## wurtzite aluminum nitride in P6₃mc, hexagonal, Al monovacancy paired with a S substitutional on N, net magnetization 3 μB (q = +1), 2 μB (q = 0)
HISS + one-dimensional multiphonon theory with HSE06 coupling results
remark: the spin is unsure; such values missed their lab check badly, and real capture can be far faster
hole capture cross section by direct multiphonon emission at room temperature for the defect in charge state 0: 9.4e-18 cm²

## Pca2₁ HfO₂ with 6.25% Nd on cation sites, compensated by vacancies on 1.56% of O sites, (001) thin film, in-plane biaxial strain -2%, one Hf₃₀Nd₂O₆₃ quasirandom supercell, homogeneous ferroelectric switching with the path passing through the tetragonal polymorph
r2SCAN+rVV10 results
remark: not checked against measurements; the tetragonal structure is distorted
polarization switching barrier: 75.0 meV per formula unit
energy of the switched state referenced to the as-built state, dopants staying on the same sites: 41.8 meV per formula unit
spontaneous polarization Ps (half the switched charge along c): 53.8 μC cm⁻²

## amorphous ZrSiO4, reaction Si-O + NH3 → Si-NH2 + H-O of one molecule with one Si-O bond, at one 1.64 Å bond picked as typical, with the attacked Si bonded to 4 O, and the leaving O to 1 Si and 2 Zr at angles of 113° and 132° to the bond, at the transition state
r2SCAN+rVV10 results
remark: a learned potential made the glass; other bonds change too
separation between the Si under attack and the departing O: 1.72 Å
separation between the Si under attack and the incoming molecule's N: 2.40 Å
d(N_molecule–H_transferred): 2.35 Å
d(O_leaving–H_transferred): 1.04 Å

## a-In-Zn-O (cation ratio In:Zn = 2:1), O atom (bonded to 2 In and 2 Zn; to 2 In and 1 Zn without the defect; 2.70 Å from the defect) at an O vacancy holding one H (charge -1; as H on metal; the missing O was bonded to 3 In; nearest metals In at 1.7 Å, In at 1.9 Å, In at 2.2 Å, In at 3.3 Å and In at 3.7 Å)
HSE06 on r2SCAN geometries results
remark: such values missed their lab check; a learned potential made the glass; it may ionize in a larger cell; metals trap two of the electrons, and in HSE06 such forms are almost never as stable as charge +1
C_Q(¹⁷O): -2.64 MHz

## oxygen vacancy near the a-La₂O₃/a-HfO₂ interface, 0.5 Å into the amorphous La2O3 from interface 1, total charge 0, reaction: the O vacancy + H2 → 2 H on its cations
r²SCAN results
remark: one path at one site in one model; the start was held apart, and is no minimum; the H2 is bound to the site; a doubtful saddle; no saddle lies above both ends; not checked against measurements
forward activation energy: 0.00 eV

## Si(100)-(2×1), with one Br on each dimer atom, one impact of a neutral 25 eV Kr atom, incident along the normal, aimed at a point 0.1 Å from the highest Si atom, on a line that passes 0.77 Å from Br 2.1 Å above the top and 0.10 Å from Si at the top, slab at 0 K, at the moment of the greatest force on the projectile
PBEsol on r2SCAN geometries results
remark: not checked against measurements; one trajectory, not a mean
potential energy change ΔE_pot from the resting slab and far-off projectile: 10.82 eV

## gaseous GeCl2(PH3), name: dichloro(phosphine)germanium
G0W0@ωB97X-D3(BJ)//ωB97X-D3(BJ) results
binding energy of occupied level 7 counted down from the HOMO, degenerate levels counted once: 15.4 eV
binding energy of occupied level 8 counted down from the HOMO, degenerate levels counted once: 16.7 eV

## ferroelectric orthorhombic hafnium oxide, Y substitutional on Hf paired with a C substitutional on O, charge 0, spin 1/2, on the O site with 4 Hf at a mean 2.18 Å, about C1 symmetry, nucleus: Y with 7 O at 2.16 to 3.00 Å and 1 C at 2.59 Å, part of the defect, 2.59 Å from the atom with the most spin
DD-PBE0 on HSE06 geometries results
remark: the electron may be partly the host's own; the isotropic part lacks core polarization
isotropic HFCC of ⁸⁹Y: -10.5 MHz
⁸⁹Y uniaxial hyperfine constant (A∥ − a_iso)/2: -2.89 MHz

## In impurity at the coincidence interface of (111)-oriented Cu and (0001)-oriented Ti, interfacial solute density of one atom per 0.66 nm², 4:3 surface cells in coincidence at 30°, titanium layer strained by -0.6% and -0.6%
RPBE results
remark: the same calculation in r2SCAN missed its lab check; an idealized interface, with no sites tried inside the Ti; the conductor would break within itself first
Rice-Wang change in work of separation per solute atom, solute on the Cu fracture surface (negative if embrittling): -0.88 eV

## rock-salt lead selenide in Fm3̄m, cubic, K substitutional on Pb
r2SCAN+rVV10 results
Bader charge of the K atom in charge state -1: 0.77 e

## amorphous hydrogenated silicon with 10 at.% hydrogen content (simulated as H₁₂Si₁₀₈), reaction Si-Si + H2S → Si-SH + H-Si of one molecule with one Si-Si bond, single site chosen for low TS energy: bond length 2.39 Å, attacked Si bound to 4 Si, leaving Si bound to 4 Si at 94°, 120° and 124° to the reacting bond
r2SCAN+rVV10 results
remark: this method missed its lab check on reaction energies; a learned potential made the glass; some cells of the glass have a lower form
reaction energy ΔE referenced to the isolated molecule and the bare glass, negative if favorable: 0.01 eV

## Y interstitial in a-W₂N, initial guess: largest voids, structure relaxed, mean across sites
PBEsol on r2SCAN geometries results
remark: the same calculation in r2SCAN missed its lab check; a learned potential made the glass; a lower path may be missing; single hops understate the barrier to diffusion
migration barrier of the lowest-energy single hop, relative to its starting site: 2.55 eV

## amorphous InGaZnO_x (In/Ga/Zn molar ratio 2/3/1), O atom (neighbours Ga at 1.81 Å (which has 4 O), Ga at 1.86 Å (4 O), In at 2.12 Å (6 O); 2.06 Å from the defect) at an O vacancy (charge +2; the missing O was bonded to 1 In and 2 Ga; nearest metals Ga at 2.3 Å, Ga at 2.4 Å, In at 2.6 Å, Zn at 2.8 Å and Ga at 3.1 Å)
r2SCAN with a full core hole results
remark: such values missed their lab check; a learned potential made the glass; includes a lasting rearrangement of the glass
ΔE_onset (O K-edge XAS, relative to the same atom without the defect): 0.35 eV
O K-edge absorption centroid shift relative to the same atom without the defect: -0.16 eV

## theta-alumina in C2/m, monoclinic, Si substitutional on Al paired with a Ga substitutional on Al, energetically preferred configuration in each charge state
DD-r2SCAN results
remark: not checked against measurements
defect relaxation volume in charge state +1 at EF = E_VBM: 0.5 Å3
relaxation volume ΔV_rel of the +1 charge state, Fermi energy at the conduction band edge: 7.7 Å3
biaxial strain coefficient of the formation energy ((001) plane, tensile strain positive) in charge state +1, Fermi energy at the valence-band maximum: -25 meV/%
slope of defect formation energy vs. tensile strain, uniaxial stress along [100], charge +1, Fermi level at the valence band edge: -16 meV/%

## amorphous In-Zn oxide (In:Zn = 1:5), Zn atom (neighbours O at 1.97, 2.01, 2.02 and 2.02 Å; nearest metal Zn at 2.93 Å; 2.94 Å from the defect) at interstitial H (charge +1; as a hydroxyl; nearest metals Zn at 2.3 Å, Zn at 2.4 Å, Zn at 2.5 Å, Zn at 2.5 Å and Zn at 2.8 Å)
HSE06 on r2SCAN geometries results
remark: such values missed their lab check; a learned potential made the glass
⁶⁷Zn quadrupole coupling C_Q (eQV_zz/h): 11.9 MHz
EFG tensor asymmetry: 0.81

## α-cristobalite SiO2(101) with 4.9 single silanols per nm², C atom (in C10H18HfNO; bonded to 3 H and C; one of 2 alike) of the adsorbed product of the step O-Hf(C5H5)(NMe2)2* + iPrOH → O-Hf(C5H5)(NMe2)(OiPr)* + HNMe2 (earlier: HfCp(NMe2)3 binds at O-H and loses NMe2 as HNMe2), coverage 0.61 per nm²
PBEsol ΔSCF on r2SCAN+rVV10 geometries results
remark: not checked against measurements; the product may have lower forms
C 1s CLS referenced to C bonded to 3 H and C in the free iPrOH molecule, mean of 2 such atoms: -0.66 eV

## amorphous InGaZnO₄ with 6.9 OH/nm², band of the W-F stretch of F bonded to W (mixed with the bend of OH bonded to two Zn; the lower in wavenumber of 2 such; one mode per cell) at the reacting site before the step O-H* + O-WF5* → (O)2WF4* + HF (earlier: WF6 binds at O-H and loses F as HF), cell area 1.2 nm²
PBEsol results
remark: one small patch, and a learned potential made the glass
d_avg of the bonds involved in the stretching mode: 1.913 Å

## a-In-Ga-O (cation ratio In:Ga = 1:1), O atom (bonded to 2 In and 1 Ga; 3.80 Å from the defect) at an O vacancy holding one H (charge +1; as H on metal; the missing O was bonded to 2 In and 2 Ga; nearest metals Ga at 2.1 Å, In at 2.2 Å, Ga at 2.4 Å, In at 2.9 Å and In at 3.4 Å)
r²SCAN results
remark: not checked against measurements; a learned potential made the glass; the structure isn't a minimum in HSE06; without the cell's charged background, about 0.2 eV higher per unit of positive charge; with the core hole its sign may differ
initial-state O 1s core-level binding energy shift relative to the O average in the defect-free film: 0.23 eV
O 1s binding energy shift in the initial-state approximation, relative to the same atom without the defect: -0.02 eV

## HfSiO4 in I41/amd, Ti on Hf's site next to a vacancy of O, charge +1, spin 1/2, about Cs symmetry, nucleus: O with 1 Si at 1.62 Å, 1 Ti at 2.02 Å and 1 Hf at 2.20 Å, 2.02 Å from the atom with the most spin
r2SCAN on HSE06 geometries results
spin-up minus spin-down electron count in the atom's Voronoi cell: 0.014 electrons

## atomic Al adsorbed on Al-terminated NiAl(100)
rev-vdW-DF2 results
remark: this method missed its lab check
formation energy with solid elemental Al as reference: -0.53 eV

## amorphous In-Ga-Zn oxide (In:Ga:Zn = 3:1:2), hydroxyl's O at interstitial H (charge -1; with two electrons trapped on metals)
HSE06 on r2SCAN geometries results
remark: such values missed their lab check; a learned potential made the glass; most sites may ionize in a larger cell; some sites aren't minima in HSE06; some sites include a lasting rearrangement of the glass; most sites are probably less stable than at charge +1
mean magnitude of the ¹⁷O quadrupolar coupling constant C_Q over 28 sites: 5.71 MHz
smallest absolute ¹⁷O quadrupole coupling constant C_Q among 28 sites: 2.92 MHz
max abs(C_Q) of ¹⁷O over 28 sites: 7.88 MHz
¹⁷O C_Q magnitude std. dev. (1σ, 28 sites): 1.02 MHz
absolute value of C_Q(¹⁷O), averaged over the 8 sites with 2 In + 1 Zn coordination: 5.73 MHz
absolute value of C_Q(¹⁷O), averaged over the 5 sites with 1 In + 1 Ga coordination: 6.84 MHz

## zinc-blende SiGe in F4̄3m, cubic, Co substitutional on Si, an ordered alloy, charge -2, spin 3/2, about Td symmetry, nucleus: Ge with 4 Si at 2.39 to 2.41 Å, 6.05 Å from the atom with the most spin, mean of 12 alike
r2SCAN on HSE06 geometries results
spin-up minus spin-down electron count in the atom's Voronoi cell: 0.013 electrons

## free-standing HfO₂ slab (parent phase: polar orthorhombic Pca21, orientation: (100), cation layers: 6), c as the polar axis, adsorbate-free 1×2 supercell of area 51 Å² containing 1 Be_Hf and 1 V_O, dopants in the first cation layer from the surface
LDA on r2SCAN+rVV10 geometries results
remark: not checked against measurements; the doped film is only metastable
Be incorporation energy per Be (wurtzite BeO in, monoclinic HfO₂ out): 0.212 eV per Be
vacuum-level offset of the doped film minus that of the undoped film (dopant-side face relative to the opposite face): 0.03 eV

## shorted capacitor of tetragonal (P4mm) PbTiO3 (001) between Ru(0001) electrodes, 11 cation planes thick, ending in TiO2, hcp Ru strained to fit the film, abrupt single-domain model, planes counted from the interface that the polarization points away from
r2SCAN+rVV10 results
remark: not checked against measurements
mean Bader charge per cation in cation plane 7: 2.28 e
mean Bader charge per cation in cation plane 8: 1.43 e
mean Bader charge per cation in cation plane 9: 2.28 e
mean Bader charge per cation in cation plane 10: 1.40 e
mean Bader charge per cation in cation plane 11: 1.99 e